As1 B4 P2 Sb1 (Pmm2) / LMBJ (remark: doubtful) / harmonic mean of the directional hole effective masses 0.301 m_e
Bi1 Mg4 P2 Rb1 (R$\bar{3}$m) / DFT (r2SCAN) / harmonic mean of the directional hole effective masses 0.249 m_e
B5 In1 P6 (R3) / SCAN / harmonic mean of the directional hole effective masses 0.352 m_e
Al3 As3 Ga2 N1 P1 (Cm) / DFT (r2SCAN) / harmonic mean of the directional hole effective masses 0.402 m_e / frequency of the highest optical mode at Γ in the computed cell 652.0 1/cm / enthalpy of mixing ΔH$_{mix}$ from the Cm end members Ga$_5$NPAs$_3$ and Al$_5$NPAs$_3$ 44.24 meV/atom
In2 N4 Sc1 Y1 (Pmm2) / DFT (PBEsol) (remark: doubtful) / harmonic mean of the directional hole effective masses 0.677 m_e
InBiS3 (Cmc21) / r2SCAN+D3(BJ) / harmonic mean of the directional hole effective masses 0.776 m_e
In3Al2P4Sb (Imm2) / HLE16 / harmonic mean of the directional hole effective masses 0.456 m_e
Li1 Mo1 O4 Rb1 (I$\bar{4}$) / r2SCAN+D3(BJ)-ATM (remark: doubtful) / harmonic mean of the directional hole effective masses 4.989 m_e